Task: estimate the r2SCAN result for Sc4C2S [Cmcm].
Answer: Drude plasma frequency 1.87 eV, root mean square (RMS) electron velocity on the Fermi surface 2.43 ×10⁵ m/s, product of resistivity and mean free path 36.1 ×10⁻¹⁶ Ω m², lowest Drude plasma frequency 1.35 eV, ωp,max 2.52 eV and ρλ along the most favorable axis 20.8 ×10⁻¹⁶ Ω m²

Q: What does r2SCAN give for Y4Fe3IrSi4 [P-4m2]?
A: The Drude plasma frequency is 1.68 eV, the root mean square (RMS) electron velocity on the Fermi surface is 1.82 ×10⁵ m/s, the product of resistivity and mean free path is 35.0 ×10⁻¹⁶ Ω m², the lowest Drude plasma frequency is 1.37 eV, the ωp,max is 1.81 eV and the ρλ along the most favorable axis is 30.9 ×10⁻¹⁶ Ω m².

Task: estimate the r2SCAN result for NiSnSe4 [Imma].
Answer: Drude plasma frequency 0.96 eV, root mean square (RMS) electron velocity on the Fermi surface 2.04 ×10⁵ m/s, product of resistivity and mean free path 122 ×10⁻¹⁶ Ω m², lowest Drude plasma frequency 0.67 eV, ωp,max 1.31 eV and ρλ along the most favorable axis 63.9 ×10⁻¹⁶ Ω m²

Task: estimate the r2SCAN result for Zr5TaSi4 [P4/m].
Answer: Drude plasma frequency 3.64 eV, root mean square (RMS) electron velocity on the Fermi surface 3.99 ×10⁵ m/s, product of resistivity and mean free path 15.4 ×10⁻¹⁶ Ω m², lowest Drude plasma frequency 3.58 eV, ωp,max 3.68 eV and ρλ along the most favorable axis 15.2 ×10⁻¹⁶ Ω m²

Task: estimate the r2SCAN result for La4PdCu [P4/mcc].
Answer: Drude plasma frequency 2.48 eV, root mean square (RMS) electron velocity on the Fermi surface 2.81 ×10⁵ m/s, product of resistivity and mean free path 24.1 ×10⁻¹⁶ Ω m², lowest Drude plasma frequency 2.19 eV, ωp,max 2.97 eV and ρλ along the most favorable axis 17.6 ×10⁻¹⁶ Ω m²

Task: estimate the r2SCAN result for YAgSi [Pnma].
Answer: Drude plasma frequency 1.46 eV, root mean square (RMS) electron velocity on the Fermi surface 3.69 ×10⁵ m/s, product of resistivity and mean free path 90.7 ×10⁻¹⁶ Ω m², lowest Drude plasma frequency 0.88 eV, ωp,max 1.88 eV and ρλ along the most favorable axis 56.3 ×10⁻¹⁶ Ω m²

Task: estimate the r2SCAN result for Hf2PS [R3m].
Answer: Drude plasma frequency 4.35 eV, root mean square (RMS) electron velocity on the Fermi surface 4.72 ×10⁵ m/s, product of resistivity and mean free path 12.6 ×10⁻¹⁶ Ω m², lowest Drude plasma frequency 4.04 eV, ωp,max 4.90 eV and ρλ along the most favorable axis 9.76 ×10⁻¹⁶ Ω m²

Q: What does r2SCAN give for LaFeGa2 [Cmcm]?
A: The Drude plasma frequency is 2.51 eV, the root mean square (RMS) electron velocity on the Fermi surface is 3.12 ×10⁵ m/s, the product of resistivity and mean free path is 26.7 ×10⁻¹⁶ Ω m², the lowest Drude plasma frequency is 1.16 eV, the ωp,max is 3.12 eV and the ρλ along the most favorable axis is 18.2 ×10⁻¹⁶ Ω m².

Task: estimate the r2SCAN result for Ti3CP [Cmcm].
Answer: Drude plasma frequency 3.12 eV, root mean square (RMS) electron velocity on the Fermi surface 3.23 ×10⁵ m/s, product of resistivity and mean free path 17.5 ×10⁻¹⁶ Ω m², lowest Drude plasma frequency 2.38 eV, ωp,max 3.97 eV and ρλ along the most favorable axis 11.0 ×10⁻¹⁶ Ω m²

Task: estimate the r2SCAN result for Nb4InGeC2 [P-6m2].
Answer: Drude plasma frequency 3.86 eV, root mean square (RMS) electron velocity on the Fermi surface 4.67 ×10⁵ m/s, product of resistivity and mean free path 16.7 ×10⁻¹⁶ Ω m², lowest Drude plasma frequency 2.59 eV, ωp,max 4.35 eV and ρλ along the most favorable axis 13.3 ×10⁻¹⁶ Ω m²

Q: What does r2SCAN give for HfZrRu [I4mm]?
A: The Drude plasma frequency is 4.45 eV, the root mean square (RMS) electron velocity on the Fermi surface is 3.95 ×10⁵ m/s, the product of resistivity and mean free path is 10.5 ×10⁻¹⁶ Ω m², the lowest Drude plasma frequency is 3.04 eV, the ωp,max is 5.00 eV and the ρλ along the most favorable axis is 8.36 ×10⁻¹⁶ Ω m².

Task: estimate the r2SCAN result for YMg3Ag2 [P63/mmc].
Answer: Drude plasma frequency 4.43 eV, root mean square (RMS) electron velocity on the Fermi surface 4.97 ×10⁵ m/s, product of resistivity and mean free path 13.7 ×10⁻¹⁶ Ω m², lowest Drude plasma frequency 4.29 eV, ωp,max 4.50 eV and ρλ along the most favorable axis 13.3 ×10⁻¹⁶ Ω m²

Q: What does r2SCAN give for Zr2FeGa8 [P4/mmm]?
A: The Drude plasma frequency is 3.86 eV, the root mean square (RMS) electron velocity on the Fermi surface is 4.54 ×10⁵ m/s, the product of resistivity and mean free path is 16.4 ×10⁻¹⁶ Ω m², the lowest Drude plasma frequency is 3.70 eV, the ωp,max is 3.93 eV and the ρλ along the most favorable axis is 15.9 ×10⁻¹⁶ Ω m².

Q: What does r2SCAN give for AgZnGa5 [C2/c]?
A: The Drude plasma frequency is 6.03 eV, the root mean square (RMS) electron velocity on the Fermi surface is 8.66 ×10⁵ m/s, the product of resistivity and mean free path is 12.7 ×10⁻¹⁶ Ω m², the lowest Drude plasma frequency is 5.86 eV, the ωp,max is 6.22 eV and the ρλ along the most favorable axis is 11.9 ×10⁻¹⁶ Ω m².

Q: What does r2SCAN give for CaRh4Ge6 [I-42m]?
A: The Drude plasma frequency is 2.90 eV, the root mean square (RMS) electron velocity on the Fermi surface is 5.99 ×10⁵ m/s, the product of resistivity and mean free path is 36.8 ×10⁻¹⁶ Ω m², the lowest Drude plasma frequency is 1.41 eV, the ωp,max is 3.41 eV and the ρλ along the most favorable axis is 27.2 ×10⁻¹⁶ Ω m².

Task: estimate the r2SCAN result for MoRh2Ir [Amm2].
Answer: Drude plasma frequency 4.80 eV, root mean square (RMS) electron velocity on the Fermi surface 4.16 ×10⁵ m/s, product of resistivity and mean free path 9.61 ×10⁻¹⁶ Ω m², lowest Drude plasma frequency 4.68 eV, ωp,max 4.98 eV and ρλ along the most favorable axis 9.30 ×10⁻¹⁶ Ω m²

Task: estimate the r2SCAN result for PtAuSb4 [P21/c].
Answer: Drude plasma frequency 4.01 eV, root mean square (RMS) electron velocity on the Fermi surface 5.96 ×10⁵ m/s, product of resistivity and mean free path 19.3 ×10⁻¹⁶ Ω m², lowest Drude plasma frequency 3.90 eV, ωp,max 4.09 eV and ρλ along the most favorable axis 18.6 ×10⁻¹⁶ Ω m²

Task: estimate the r2SCAN result for AuSnIrS3 [Cmcm].
Answer: Drude plasma frequency 1.47 eV, root mean square (RMS) electron velocity on the Fermi surface 2.43 ×10⁵ m/s, product of resistivity and mean free path 63.8 ×10⁻¹⁶ Ω m², lowest Drude plasma frequency 1.05 eV, ωp,max 2.04 eV and ρλ along the most favorable axis 38.2 ×10⁻¹⁶ Ω m²

Task: estimate the r2SCAN result for Pd2Ag5Au2 [P-1].
Answer: Drude plasma frequency 6.61 eV, root mean square (RMS) electron velocity on the Fermi surface 10.1 ×10⁵ m/s, product of resistivity and mean free path 11.8 ×10⁻¹⁶ Ω m², lowest Drude plasma frequency 5.88 eV, ωp,max 6.98 eV and ρλ along the most favorable axis 10.8 ×10⁻¹⁶ Ω m²

Q: What does r2SCAN give for La3MgAg4 [P4/mmm]?
A: The Drude plasma frequency is 3.33 eV, the root mean square (RMS) electron velocity on the Fermi surface is 3.39 ×10⁵ m/s, the product of resistivity and mean free path is 16.6 ×10⁻¹⁶ Ω m², the lowest Drude plasma frequency is 3.20 eV, the ωp,max is 3.40 eV and the ρλ along the most favorable axis is 16.3 ×10⁻¹⁶ Ω m².

Task: estimate the r2SCAN result for Y3Rh9In3Si2 [P-62m].
Answer: Drude plasma frequency 3.06 eV, root mean square (RMS) electron velocity on the Fermi surface 3.61 ×10⁵ m/s, product of resistivity and mean free path 20.8 ×10⁻¹⁶ Ω m², lowest Drude plasma frequency 2.36 eV, ωp,max 4.12 eV and ρλ along the most favorable axis 11.3 ×10⁻¹⁶ Ω m²

Q: What does r2SCAN give for CrB-type YGe [Cmcm]?
A: The Drude plasma frequency is 3.90 eV, the root mean square (RMS) electron velocity on the Fermi surface is 5.50 ×10⁵ m/s, the product of resistivity and mean free path is 18.4 ×10⁻¹⁶ Ω m², the lowest Drude plasma frequency is 2.02 eV, the ωp,max is 5.71 eV and the ρλ along the most favorable axis is 8.33 ×10⁻¹⁶ Ω m².

Task: estimate the r2SCAN result for Mn2SbAs [P-6m2].
Answer: Drude plasma frequency 4.65 eV, root mean square (RMS) electron velocity on the Fermi surface 6.20 ×10⁵ m/s, product of resistivity and mean free path 15.3 ×10⁻¹⁶ Ω m², lowest Drude plasma frequency 4.52 eV, ωp,max 4.71 eV and ρλ along the most favorable axis 15.2 ×10⁻¹⁶ Ω m²

Task: estimate the r2SCAN result for Ag9InGa2 [P4/mmm].
Answer: Drude plasma frequency 7.68 eV, root mean square (RMS) electron velocity on the Fermi surface 11.4 ×10⁵ m/s, product of resistivity and mean free path 10.0 ×10⁻¹⁶ Ω m², lowest Drude plasma frequency 7.52 eV, ωp,max 7.75 eV and ρλ along the most favorable axis 9.82 ×10⁻¹⁶ Ω m²